CuAlF4 in P-43m, at 4 gigapascals
functional: PET-MAD-S 1.6 (machine-learned potential)
atomic volume: 13 Å^3/atom

Ta3Cr5 in P4/mmm
functional: MACE-MPA-0 (machine-learned potential)
atomic volume: 14 Å^3/atom

Heusler TiRu2Al
functional: rVV10
atomic volume: 14 Å^3/atom

Rb2SnBrI3 in I4mm
functional: HSE
atomic volume: 50 Å^3/atom